PdPtCu [P2/m], (10-2) surface; DFT (r2SCAN); specific surface energy 1.6 J/m2
Al$_2$ZrMg [P4/mmm], (100) facet; DFT (r2SCAN); specific surface energy 1.5 J/m2
LiSmCu2P2 [P-3m1], (0001) surface; DFT (r2SCAN); specific surface energy 0.6 J/m2
Cu$_2$TlSe$_2$ [I4/mmm], (001) facet, another termination; DFT (PBE); specific surface energy 0.3 J/m2
Bi$_3$Ni [Pnma], (103) facet, nonmagnetic calculation; r²SCAN+rVV10; specific surface energy 0.4 J/m2
Re$_3$As$_7$ [Im-3m], (111) facet; DFT (r2SCAN); specific surface energy 1.0 J/m2
BiBa$_3$BO$_3$ [P6$_3$/mmc], (10-13) facet; r²SCAN+rVV10 (remark: may be polar); specific surface energy 0.9 J/m2
K7AgSc8Cl16F16 [Fmm2], (001) surface; DFT (r2SCAN); specific surface energy 0.2 J/m2
Ir2Sb [Fd-3m], (211) surface; DFT (PBE); specific surface energy 0.1 J/m2
Re$_3$Ge$_3$As$_4$ [Im-3m], (211) facet; DFT (r2SCAN); specific surface energy 1.3 J/m2
W$_2$BS$_2$ [P6$_3$/mmc], (0001) facet; DFT (r2SCAN); specific surface energy 0.0 J/m2
CuSe [P-6m2], (11-20) facet; DFT (r2SCAN); specific surface energy 0.3 J/m2
Au3Zn3Ga4 [Im-3m], (110) surface, another cut; r²SCAN+rVV10; specific surface energy 1.2 J/m2
BaNH [Cmcm], (001) facet; r²SCAN+rVV10; specific surface energy 0.4 J/m2
alpha-SrCN2 [Pnma], (100) surface; r²SCAN+rVV10; specific surface energy 0.5 J/m2
CuLa [Pm-3m], (211) facet; DFT (PBE); specific surface energy 0.8 J/m2
Sc$_2$NF$_3$ [Pn-3m], (211) facet, another termination; DFT (r2SCAN) (remark: perhaps lowered by a distortion); specific surface energy 0.9 J/m2
AlRu$_2$Ac$_2$ [Cmce], (010) facet; DFT (r2SCAN); specific surface energy 0.8 J/m2
CaYCuCl6 [C2], (001) surface; r²SCAN+rVV10; specific surface energy 0.1 J/m2
SnGaZr [Cmmm], (100) facet; DFT (r2SCAN); specific surface energy 0.7 J/m2
half-Heusler BiNiLu, (110) facet, nonmagnetic calculation; r²SCAN+rVV10; specific surface energy 1.5 J/m2
Ni$_4$Pr$_3$Sr [P2$_1$/m], (001) facet, nonmagnetic calculation; DFT (r2SCAN); specific surface energy 0.4 J/m2
Cu$_4$NaS$_4$ [P-3m1], (10-13) facet; DFT (PBE); specific surface energy 0.3 J/m2
BaO$_2$H$_2$ [Pnma], (001) facet; r²SCAN+rVV10; specific surface energy 0.5 J/m2
PtMgLiSb [F-43m], (100) facet; r²SCAN+rVV10; specific surface energy 0.7 J/m2
Heusler InAu$_2$La, (331) facet; DFT (PBE); specific surface energy 0.8 J/m2
AlKSi [P4/nmm], (001) facet; DFT (r2SCAN); specific surface energy 0.1 J/m2
BaAl2Ge2 [Pnma], (101) surface; DFT (r2SCAN); specific surface energy 0.8 J/m2
GeSi$_{10}$N$_{12}$ [I-43m], (110) facet; DFT (r2SCAN) (remark: may be polar); specific surface energy 2.6 J/m2
LaPt2Ge2 [P4/nmm], (100) surface; DFT (r2SCAN); specific surface energy 1.1 J/m2
InBaGeH [P-3m1], (0001) facet; r²SCAN+rVV10; specific surface energy 0.7 J/m2
AuPt$_4$Ba$_4$Cs [Cmc2$_1$], (010) facet; DFT (PBE); specific surface energy 0.1 J/m2